Calculated properties

* Cs2CoS2F (P-3m1), +1.5% uniaxial strain along [0001]: PBEsol (remark: doubtful) static dielectric constant κ 13.9
* trigonal CsPdO6Br (P312, #149): LDA static dielectric constant κ 8.6
* rhombohedral CsKNb2O6 (R3m, #160): r2SCAN+D3(BJ)-ATM static dielectric constant κ 17.7
* scheelite-type barium tungsten oxide (I41/a, #88), under biaxial strain of +3% in the (001) plane: PBEsol static dielectric constant κ 10.0; vs experiment: unstrained BaWO4 (I41/a): static permittivity = 8.2 (ceramic, microwave)
* MgGa2Se4 (P-42m): SOGGA (remark: doubtful) static dielectric constant κ 10.1
* monoclinic SnNb2O6 (tin niobate) (C2/c, #15), ε_[100] = -1.2%, uniaxial: PBEsol static dielectric constant κ 70.2
* tetragonal AlGaSe5 (I-4, #82), under an applied pressure of 2 GPa: PBEsol static dielectric constant κ 21.0
* rhombohedral Na3WO3F3 (R3, #146), ε_[0001] = +1.2%, uniaxial: r2SCAN static dielectric constant κ 5.9
* monoclinic Ba3SrSn2Te6 (Cm, #8): PBEsol static dielectric constant κ 25.7
* cubic SrGeCl6 (Fm-3m, #225): PBEsol static dielectric constant κ 9.2
* rhombohedral CsRhS2 (R-3m, #166): PBEsol (remark: doubtful) static dielectric constant κ 14.0
* rhombohedral Sc2GaAl2N5 (R3m, #160): PBEsol static dielectric constant κ 37.7